Simulation summary

O at an interstitial site in amorphous In-Ga oxide (In:Ga = 1:1 at. ratio) (site hosting a peroxide anion at net defect charge 0, cation–O distances 1.91 Å (Ga) and 2.38 Å (In) for one atom, 2.12 and 2.13 Å (both In) for the other, electron chemical potential at the CBM, ½O₂ reference state) was studied in r2SCAN (remark: a learned potential made the glass; not checked against measurements, and a related check on crystals missed; one site in one model), where its defect formation energy, q = 0 equals 0.91 eV and its defect formation energy, q = -2 equals -0.30 eV.